Calculated properties

amorphous HfO₂ surface with OH at an areal density of 6.7 nm⁻², Si atom (bonded to H and 3 C) of intact adsorbed SiHMe3, coverage 0.84 per nm² by r2SCAN ΔSCF on r2SCAN+rVV10 geometries (remark: its lab check passed, but had no case like this; one small patch, and a learned potential made the glass) -> Si 2p3/2 core-electron binding energy (CEBE) from the adsorbate-free substrate's vacuum level on a scale anchored to one measured line 105.39 eV